| formula | symmetry | system | functional | remark | formation enthalpy [eV per atom] |
|---|---|---|---|---|---|
| W2ReS3Se3 | Cm | sheet, 1 layer | HSE06+D3(BJ) | doubtful: it includes the strain energy of another functional's geometry | -0.46 |
| CaSc₂Pt₃ | P4/mmm | - | PBEsol | - | -1.11 |
| AgRh₃Ni₅ | Fmm2 | - | r²SCAN+rVV10 | doubtful: it includes the strain energy of another functional's geometry | 0.13 |
| SrCa₂Cu₉ | C2/m | - | PET-MAD-S 1.6 (machine-learned potential) | - | -0.08 |